DFT results

compound & case & theory & ⁶⁹Ga quadrupolar coupling constant CQ [MHz] & Voronoi spin population of the atom [electrons] \\
\hline
gallium nitride (GaN) & vacancy-iron pair (V_N–Fe_Ga), charge 0, spin 2, about Cs symmetry, nucleus: Ga with 4 N at 1.95 Å, 3.22 Å from the atom with the most spin & r2SCAN on HSE06 geometries & -3.40 & 0.009 \\